First-principles data

With LAK, we obtain for BaCu2GeS3Se (space group P1, triclinic) a theoretical E_g of 1.17 eV.
Calculations on Pb6ZnSe7 (space group I4/mmm, tetragonal) with HSE yield an average volume per atom of 28.6 Å3/atom.
Calculations on Lu4O4H3F (space group Pm, monoclinic) with HSE06+BSE yield a refractive index at 589 nm including excitonic effects of 2.188.
With DFT-LDA, we obtain for LuZrPSe (space group R3m, rhombohedral) (on the lattice of ScZrPSe) an electronic density of states near the Fermi level (within about 0.2 eV) of 0.276 states/eV per atom and a mean carrier speed at the Fermi energy of 3.699 10⁵ m/s.
Calculations on TiVS3Se (space group Cm, monoclinic) with optB86b-vdW yield a magnetic moment of 0.16 μB/atom.
With DD-r2SCANH, we obtain for BaCu2Te2 (space group P-3m1, trigonal) (on the lattice of SrCu2Te2) a theoretical smallest valence-to-conduction band gap at the same k-point of 1.610 eV.
Calculations on TaRu3Al2 (space group P4/mmm, tetragonal) with GGA-PBEsol yield an electronic density of states near the Fermi level (within about 0.4 eV) of 0.421 states/eV per atom.
With PET-OMAD-S+D3(BJ) (machine-learned potential), we obtain for In5Al2P4As3 (space group R3m, rhombohedral) (+2.4% biaxial strain in the (0001) plane) (remark: without LO-TO splitting) an ω_max(Γ) of 436 cm⁻¹.
With HSE06+D3(BJ), we obtain for rock-salt InSe (space group Fm-3m, cubic) a theoretical E_g of 0.00 eV. When InSe (phase not stated) is measured, the band gap is 1.3 eV (298 K, direct, bulk).
Calculations on Li3Te (space group Pm-3m) (on the lattice of Ag3Te) with DFT-LDA yield an electronic density of states near the Fermi level (within about 0.2 eV) of 0.185 states/eV per atom.
With GGA-PBEsol, we obtain for Ba2HgO3 (space group R-3m) a Debye temperature (elastic) of 163.1 K.
With r²SCAN, we obtain for Hf2ZrTa3Cr6 (space group Cmmm, orthorhombic) a magnetic moment of 0.69 μB/atom.
With r²SCAN, we obtain for ZrAgAu (space group I4mm) (on the lattice of TiAgAu) (remark: without LO-TO splitting) an ω_max(Γ) of 232 cm⁻¹.
Calculations on Si7C (space group Amm2, orthorhombic) (+1.12% shear strain between [100] and [001]) with MACE-MPA-0 (machine-learned potential) yield a lowest zone-center optical phonon frequency (negative if imaginary) of 103.8 cm⁻¹.
Calculations on TaZnGaMg (space group I-4m2, tetragonal) with MACE-MPA-0 (machine-learned potential) yield a formation energy per atom of 0.07 eV/atom.
With AM05, we obtain for Ba3La (space group Fm-3m, cubic) a lowest zone-center optical phonon frequency (negative if imaginary) of 60.96 cm⁻¹.
Calculations on AlBAs2 (space group P-4m2) (-0.5% biaxial strain in the (001) plane) with RS-DDH yield a theoretical smallest valence-to-conduction band gap at the same k-point of 1.278 eV.
Calculations on Li2CoSnO4 (space group P2/m, monoclinic) with r²SCAN yield a frequency of the highest optical mode at Γ in the computed cell of 584.4 cm⁻¹ and a largest local spin magnetic moment μ_spin of 2.621 μ_B.
Calculations on CoNi5 (space group Cmmm) with PET-OMat-S (machine-learned potential) yield a K_0 of 197 GPa.
Calculations on NaSe (space group C2/m, monoclinic) (on the lattice of NaS) with LC-ωPBE yield a theoretical smallest valence-to-conduction band gap at the same k-point of 7.073 eV.
Calculations on alpha-O (space group C2/m, monoclinic) (at 4.5 GPa) with PBEsol+D3(BJ) yield an average volume per atom of 12.4 Å3/atom.
Calculations on PbCd4SeTe4 (space group I4/mmm, tetragonal) (on the lattice of PbSn4SeTe4) with HISS yield an electronic density of states near the Fermi level (within about 0.2 eV) of 0.243 states/eV per atom.
With SevenNet-0 (machine-learned potential), we obtain for TaVC (space group P31m) (remark: without LO-TO splitting) an ω_max(Γ) of 559 cm⁻¹.
Calculations on Ag2CuSbTe4 (space group I-42m, tetragonal) with PET-OMAD-S (machine-learned potential) yield a K_0 of 47 GPa.